Simulation summary

monoclinic N7 Sc4 Y3 (space group C2/m), C2/m configuration, 52% heteroatomic pairs by PET-OMAD-S (machine-learned potential) => E − E(C2/m order, 48% unlike pairs) 8.276 meV per atom